First-principles data

Compound, Case, Functional, Remark, "log₁₀[r(1 Torr, 25 °C)/s⁻¹] for reaction from the gas phase (r per free site)", "log₁₀[r(1 Torr, 250 °C)/s⁻¹] for reaction from the gas phase (r per free site)", "log₁₀[r(1 Torr, 600 °C)/s⁻¹] for reaction from the gas phase (r per free site)", "log10 k (k in s⁻¹, reaction from the adsorbed state, 25 °C)", "log10 k (k in s⁻¹, reaction from the adsorbed state, 250 °C)", "log10 k (k in s⁻¹, reaction from the adsorbed state, 600 °C)"
Si(100)(2×1) with two F atoms per dimer (one on each Si), "etch step (*Si)2(*SiF)SiF + HF(g) → (*Si)2SiF2 + *SiHF (HF breaking the Si-Si dimer bond; biaxially strained by -2%), cell area 1.14 nm²", transition-state theory on rev-vdW-DF2//r2SCAN+rVV10, r2SCAN+rVV10 missed its lab check on barriers, -15.5, -7.6, -3.3, -11.0, -1.0, 4.3